{"formula": "Sr2Rh3Ir2B4", "sg": "Cmmm", "xc": "r2SCAN", "theoretical density [g/cc]": 9.51, "decomposition energy (negative if stable) [meV/atom]": 31, "cohesion energy [eV per atom]": 5.99, "density of states at the Fermi level [per eV per atom]": 0.27}
{"formula": "TiTaO4 (titanium tantalum oxide)", "sg": "Pc", "xc": "r2SCAN+U", "theoretical density [g/cc]": 7.18, "decomposition energy (negative if stable) [meV/atom]": -43}
{"formula": "MgGa2N2", "sg": "P3m1", "xc": "r2SCAN", "theoretical density [g/cc]": 5.00, "decomposition energy (negative if stable) [meV/atom]": 112, "cohesion energy [eV per atom]": 3.94}
{"formula": "In2Te5(I)", "xc": "r2SCAN+rVV10", "theoretical density [g/cc]": 5.87, "decomposition energy (negative if stable) [meV/atom]": -6, "cohesion energy [eV per atom]": 2.85}
{"formula": "MoO3 (molybdenum oxide)", "sg": "Pmc21", "measured": "MoO3 (Pnma): density = 4.696 g/cm³ (299 K); MoO3 (rhombic, Pnma): cohesive energy = 5.5367 eV per atom (0 K)", "xc": "r2SCAN+rVV10", "theoretical density [g/cc]": 4.24, "decomposition energy (negative if stable) [meV/atom]": 27, "cohesion energy [eV per atom]": 5.70}
{"formula": "Ta-Nb-Rh compound Ta2NbRh", "sg": "Fm-3m", "xc": "revTPSS", "theoretical density [g/cc]": 14.15, "density of states at the Fermi level [per eV per atom]": 0.52}
{"formula": "HfIr3H (hafnium iridium hydride)", "sg": "Pm-3m", "xc": "SCAN", "theoretical density [g/cc]": 20.28, "density of states at the Fermi level [per eV per atom]": 0.21}
{"formula": "marcasite-type RuAs2", "sg": "Pnnm", "measured": "density = 8.25 g/cm³ (marcasite, from X-ray cell)", "xc": "r2SCAN", "theoretical density [g/cc]": 8.24, "decomposition energy (negative if stable) [meV/atom]": -139, "cohesion energy [eV per atom]": 4.46}
{"formula": "CuGa3P2Se2", "sg": "P-4m2", "xc": "r2SCAN", "theoretical density [g/cc]": 4.87, "decomposition energy (negative if stable) [meV/atom]": 8, "cohesion energy [eV per atom]": 3.57}
{"formula": "Cs3InSb2 (cesium indium antimonide)", "sg": "C2/m", "xc": "r2SCAN", "theoretical density [g/cc]": 4.04, "decomposition energy (negative if stable) [meV/atom]": 25, "cohesion energy [eV per atom]": 2.17}
{"formula": "MgZn2-type TmRu2", "case": "non-spin-polarized", "xc": "r2SCAN", "theoretical density [g/cc]": 11.98, "density of states at the Fermi level [per eV per atom]": 1.047}
{"formula": "CuAgP4 (copper silver phosphide)", "sg": "Pc", "xc": "r2SCAN", "theoretical density [g/cc]": 4.61, "cohesion energy [eV per atom]": 3.47}
{"formula": "KGaSnSi4P2", "sg": "P3m1", "xc": "r2SCAN+rVV10", "theoretical density [g/cc]": 3.25, "decomposition energy (negative if stable) [meV/atom]": 91, "cohesion energy [eV per atom]": 3.95}
{"formula": "Sr5Nb4O15", "sg": "P321", "measured": "Sr5Nb4O15 (phase not stated): density = 5.49 g/cm³ (from XRD lattice parameters)", "xc": "r2SCAN", "theoretical density [g/cc]": 5.44, "decomposition energy (negative if stable) [meV/atom]": 8, "cohesion energy [eV per atom]": 6.43}
{"formula": "LiPt2In2Sn", "sg": "P63/mmc", "xc": "r2SCAN", "theoretical density [g/cc]": 11.05, "cohesion energy [eV per atom]": 4.05, "density of states at the Fermi level [per eV per atom]": 0.288}
{"formula": "2H-GaP", "measured": "GaP (zincblende, F-43m): density = 4.13 g/cm³ (300 K), cohesive energy = 174 kcal/mol", "xc": "r2SCAN", "theoretical density [g/cc]": 4.13, "decomposition energy (negative if stable) [meV/atom]": 10, "cohesion energy [eV per atom]": 3.63}
{"formula": "Sc3H2S2", "sg": "R-3m", "xc": "r2SCAN", "theoretical density [g/cc]": 3.39, "decomposition energy (negative if stable) [meV/atom]": 10, "cohesion energy [eV per atom]": 4.76, "density of states at the Fermi level [per eV per atom]": 0.35}
{"formula": "Cs2BeSnTe4", "sg": "Fddd", "xc": "r2SCAN+rVV10", "theoretical density [g/cc]": 4.63, "decomposition energy (negative if stable) [meV/atom]": 44, "cohesion energy [eV per atom]": 3.08}
{"formula": "BaBi2OF10", "sg": "P-1", "xc": "r2SCAN+rVV10", "theoretical density [g/cc]": 6.24, "decomposition energy (negative if stable) [meV/atom]": 180, "cohesion energy [eV per atom]": 3.80}
{"formula": "Ta2NbVIr4Ge4", "sg": "I-42m", "xc": "r2SCAN", "theoretical density [g/cc]": 12.40, "decomposition energy (negative if stable) [meV/atom]": 8, "cohesion energy [eV per atom]": 6.58}
{"formula": "SiP", "sg": "I4/m", "measured": "SiP (Cmc21): density = 2.4 g/cm³ (powder)", "xc": "r2SCAN", "theoretical density [g/cc]": 2.31, "decomposition energy (negative if stable) [meV/atom]": 28, "cohesion energy [eV per atom]": 4.19}
{"formula": "ordered TcSe1.5S0.5", "sg": "P-1", "xc": "r2SCAN+rVV10", "theoretical density [g/cc]": 6.38, "decomposition energy (negative if stable) [meV/atom]": 31, "cohesion energy [eV per atom]": 4.69}
{"formula": "HfZr2C2", "sg": "R-3m", "xc": "r2SCAN", "theoretical density [g/cc]": 8.29, "decomposition energy (negative if stable) [meV/atom]": 25, "cohesion energy [eV per atom]": 7.48, "density of states at the Fermi level [per eV per atom]": 0.46}
{"formula": "MgTiTaCuAl4", "sg": "Pmm2", "xc": "r2SCAN", "theoretical density [g/cc]": 5.66, "cohesion energy [eV per atom]": 4.33, "density of states at the Fermi level [per eV per atom]": 0.321}